Calculated properties

rev-vdW-DF2 run on reaction Ru(Me-amd)2(CO)2* → Ru(Me-amd)(CO)2* + Me-amd* on Ru(0001) precovered with 15.7 Zn per nm², 1.59 nm² cell, Me-amd: N,N'-dimethylacetamidinate (remark: this method missed its lab check on clean surfaces' barriers; the clean surface was searched harder than the layer; DFT didn't follow the whole path; it binds differently on the clean surface) finished: energy of the transition state less that on the clean surface, both relative to the gas = 4.35 eV
r2SCAN+rVV10//rev-vdW-DF2 run on reaction Ir(MeCp)(cod)* → Ir(cyclo[C(CH2)CHCHCHCH])(cod)* + H* on Ir(111) precovered with 7.4 O per nm², 1.61 nm² cell, cod: 1,5-cyclooctadiene (remark: the same calculation in rev-vdW-DF2 missed its lab check on clean surfaces' barriers; it binds differently on the clean surface) finished: energy of the transition state less that on the clean surface, both relative to the gas = 0.43 eV
r2SCAN+rVV10//rev-vdW-DF2 run on the reaction MoOCl4* → MoCl4* + O* on Mo(110) precovered with 10.7 CO per nm², 1.12 nm² cell (remark: the same calculation in rev-vdW-DF2 missed its lab check on clean surfaces' barriers; the layer rearranges into a higher form than its reference, and a lower one may exist; only an estimate, as no saddle converged; it binds differently on the clean surface; the top lies below the separated reactants or products) finished: energy of the transition state less that on the clean surface, both relative to the gas = 5.75 eV
RPBE//rev-vdW-DF2 run on reaction Rh(MeCp)(chd)* → Rh(cyclo[C(CH2)CHCHCHCH])(chd)* + H* on Rh(111) precovered with 5.7 NH per nm², 1.57 nm² cell, chd: 1,3-cyclohexadiene (remark: the barrier may be far too high, as the path may not begin at the reactant's lowest pose; it binds differently on the clean surface) finished: energy of the transition state less that on the clean surface, both relative to the gas = 1.29 eV
optB88-vdW//rev-vdW-DF2 run on reaction NbI5* → NbI4* + I* on Si-terminated NbSi2(10-12) precovered with 5.2 I per nm², 1.53 nm² cell (remark: the same calculation in rev-vdW-DF2 missed its lab check on clean surfaces' barriers; only an estimate, as no saddle converged; it binds differently on the clean surface) finished: energy of the transition state less that on the clean surface, both relative to the gas = 2.03 eV
optB88-vdW//rev-vdW-DF2 run on SiH2Cl2(ads) → SiHCl2(ads) + H(ads) on Mo3Si(110) (Si termination, I precoverage 5.9 nm⁻²), 1.35 nm² cell (remark: the same calculation in rev-vdW-DF2 missed its lab check on clean surfaces' barriers; it binds differently on the clean surface) finished: energy of the transition state less that on the clean surface, both relative to the gas = 2.12 eV
RPBE//rev-vdW-DF2 run on reaction H2* + I* → HI* + H* on Al-terminated Al3Ta(110) precovered with 6.5 I per nm², 1.4 nm² cell (remark: the layer has a lower arrangement that the search missed; the layer rearranges into a higher form than its reference, and a lower one may exist; only an estimate, as no saddle converged) finished: energy of the transition state less that on the clean surface, both relative to the gas = 1.36 eV
RPBE//rev-vdW-DF2 run on dissociation SiHCl3* → SiCl3* + H* on the mixed Ru/Si-terminated RuSi(110) surface (CsCl structure) precovered with 16.5 Ru atoms per nm², 0.97 nm² cell (remark: the program warned about an electronic state; the clean surface's value is doubtful; the saddle is mainly another motion than the bond's breaking; the top lies below the separated reactants or products) finished: energy of the transition state less that on the clean surface, both relative to the gas = -0.06 eV
optB88-vdW//rev-vdW-DF2 run on SiH3Cl* → SiH3* + Cl* on Co/Si-terminated CoSi(100) with 1.9 Cp/nm² preadsorbed, 1.56 nm² cell (remark: the same calculation in rev-vdW-DF2 missed its lab check on clean surfaces' barriers; the barrier may be too high, as the path starts above the reactants' lowest state; the clean surface's value is doubtful; the clean surface's cell may differ in width) finished: energy of the transition state less that on the clean surface, both relative to the gas = 0.04 eV
RPBE//rev-vdW-DF2 run on Cl loss from SiH3Cl* to give SiH3* and Cl* on the Si-terminated (112) facet of tetragonal-phase WSi2 already carrying 16.9 F adatoms per nm², 1.24 nm² cell (remark: the layer has a lower arrangement that the search missed; the surface itself rearranges; the layer rearranges into a higher form than its reference, and a lower one may exist; may include a further rebuilding of the surface; it binds differently on the clean surface) finished: energy of the transition state less that on the clean surface, both relative to the gas = 4.74 eV
r2SCAN+rVV10//rev-vdW-DF2 run on dissociation of adsorbed Al(CH3)3 into adsorbed Al(CH3)2 and CH3 on the Al/Rh-terminated RhAl(110) surface already bearing 7.9 CH3 per nm², 1.01 nm² cell (remark: the same calculation in rev-vdW-DF2 missed its lab check on clean surfaces' barriers; the barrier may be too high, as the path starts above the reactants' lowest state; it binds differently on the clean surface; the clean surface's value is doubtful) finished: energy of the transition state less that on the clean surface, both relative to the gas = 2.16 eV
r2SCAN+rVV10//rev-vdW-DF2 run on cleavage of SiCl4* into SiCl3* + Cl* on a δ-Ni2Si(100) slab (cell axes b < a < c) terminated by Ni and pre-covered by 13.4 Si per nm², 1.05 nm² cell (remark: the same calculation in rev-vdW-DF2 missed its lab check on clean surfaces' barriers; the saddle is mainly another motion than the bond's breaking; it binds differently on the clean surface; the clean surface's value is doubtful) finished: energy of the transition state less that on the clean surface, both relative to the gas = 0.82 eV
rev-vdW-DF2 run on Al(CH3)2Cl* dissociation to Al(CH3)2* + Cl* on the Al/Ni termination of NiAl(110), EtCp-precovered at 3.0 nm⁻², 1.64 nm² cell (remark: this method missed its lab check on clean surfaces' barriers; getting through the layer probably has a higher barrier; it binds differently on the clean surface; the clean surface's cell may differ in width) finished: energy of the transition state less that on the clean surface, both relative to the gas = 1.13 eV
rev-vdW-DF2 run on the reaction SiH3CH3* → CH3* + SiH3* on Si-terminated MnP-type RhSi(011) (axes b < a < c) precovered with 12.6 Si per nm², 1.58 nm² cell (remark: this method missed its lab check on clean surfaces' barriers; the search may have missed a lower arrangement of the layer; it binds differently on the clean surface) finished: energy of the transition state less that on the clean surface, both relative to the gas = -0.16 eV
optB88-vdW//rev-vdW-DF2 run on the reaction SiH2Cl2* → SiH2Cl* + Cl* on Si-terminated CoSi2(111) precovered with 0.7 iPr-dad per nm², 1.49 nm² cell, iPr-dad: 1,4-diisopropyl-1,4-diazabutadiene (remark: the same calculation in rev-vdW-DF2 missed its lab check on clean surfaces' barriers; the clean surface was searched harder than the layer; the clean surface's cell may differ in width; it binds differently on the clean surface) finished: energy of the transition state less that on the clean surface, both relative to the gas = -0.32 eV
r2SCAN+rVV10//rev-vdW-DF2 run on surface Ni(CH2CHCH2)2 splitting into Ni(CH2CHCH2) and CH2CHCH2, all adsorbed, on Ni/Si-terminated NiSi(111) precovered with 5.2 Cl per nm², 1.16 nm² cell (remark: the same calculation in rev-vdW-DF2 missed its lab check on clean surfaces' barriers; the layer rearranges into a higher form than its reference, and a lower one may exist; the search may have missed a lower arrangement of the layer; it binds differently on the clean surface) finished: energy of the transition state less that on the clean surface, both relative to the gas = 1.15 eV